wurtzite AlN (P63mc), interstitial H next to interstitial H, in its lowest form at each charge
functional: DD-r2SCAN
remark: the pair may not be bound; not checked against measurements
lowest principal value of the force dipole tensor at defect charge q = -2, Fermi level at the top of the valence band (positive when it dilates the crystal): 4.1 eV
middle eigenvalue of the elastic dipole tensor, charge state -2, E_F at the valence band maximum (positive for lattice expansion): 15.7 eV
elastic dipole tensor, max. principal value (q = -2, E_F at VBM, > 0 for expansion): 15.7 eV

IGZO (P2/m), interstitial O adjacent to a Ga-on-Zn antisite defect, ordered cation sublattice, most stable configuration taken separately for each charge state
functional: DD-r2SCAN
remark: not checked against measurements
lowest principal value of the force dipole tensor at defect charge q = -1, Fermi level at the top of the valence band (positive when it dilates the crystal): 3.0 eV
middle eigenvalue of the elastic dipole tensor, charge state -1, E_F at the valence band maximum (positive for lattice expansion): 15.8 eV
elastic dipole tensor, max. principal value (q = -1, E_F at VBM, > 0 for expansion): 18.6 eV

beta-silicon nitride, Re dopant on a Si site, energetically preferred configuration in each charge state
functional: DD-r2SCAN
remark: the supercell may bias an open shell's anisotropy; not checked against measurements
lowest principal value of the force dipole tensor at defect charge q = +1, Fermi level at the top of the valence band (positive when it dilates the crystal): 5.3 eV
middle eigenvalue of the elastic dipole tensor, charge state +1, E_F at the valence band maximum (positive for lattice expansion): 15.4 eV
elastic dipole tensor, max. principal value (q = +1, E_F at VBM, > 0 for expansion): 15.7 eV

wurtzite gallium nitride (P6_3mc), Mo dopant on a Ga site, energetically preferred configuration in each charge state
functional: r²SCAN
remark: not checked against measurements
lowest principal value of the force dipole tensor at defect charge q = +1, Fermi level at the top of the valence band (positive when it dilates the crystal): 2.4 eV
middle eigenvalue of the elastic dipole tensor, charge state +1, E_F at the valence band maximum (positive for lattice expansion): 8.2 eV
elastic dipole tensor, max. principal value (q = +1, E_F at VBM, > 0 for expansion): 8.2 eV